Simulation summary

1. Ag2BInS4(100) surface (I-4), d_slab = 13.9 Å: MS0 conduction band minimum below the vacuum level 3.65 eV
2. AuBiSr(110) surface (F-43m), d_slab = 5.0 Å: DFT (PBEsol) conduction band minimum below the vacuum level 2.71 eV
3. Ag2BaSe2SiTe2(110) surface (Fmm2), d_slab = 14.5 Å: rMS-RPBEl conduction band minimum below the vacuum level 3.55 eV
4. HfZrSSe3, sheet: r2SCAN meta-GGA conduction band minimum below the vacuum level 5.08 eV
5. ordered Zr0.5Ti0.5O2, film, in (110) orientation,, ~7 Å slab cut parallel to the {100} planes of the tetragonal parent structure: r2SCAN meta-GGA conduction band minimum below the vacuum level 4.78 eV
6. CoH6LiNa2(11-20) surface (P-3m1), d_slab = 7.5 Å: HSE06 hybrid DFT conduction band minimum below the vacuum level 2.34 eV
7. CaF6Ti(100) surface (C2/m), d_slab = 12.3 Å: DFT-LDA conduction band minimum below the vacuum level 4.86 eV
8. AsB5P2Sb2(010) surface (Imm2), d_slab = 6.8 Å: HSE06 hybrid DFT conduction band minimum below the vacuum level 4.49 eV
9. Cd4HgS4Te (Imm2), (100) surface, 8.5 Å film: r2SCAN meta-GGA conduction band minimum below the vacuum level 4.32 eV
10. Ba2O8Si3(100) surface (P2_1/c), d_slab = 12.4 Å: r2SCAN meta-GGA conduction band minimum below the vacuum level 0.98 eV
11. ordered InAs0.5Sb0.5(110) surface (Pmc2_1), d_slab = 15.4 Å: TM conduction band minimum below the vacuum level 4.16 eV
12. F7In3Se, neutral V_F defect (site 1 of 3) in a sheet, 33-atom simulation cell: HSE06 hybrid DFT (remark: doubtful) conduction band minimum below the vacuum level 4.12 eV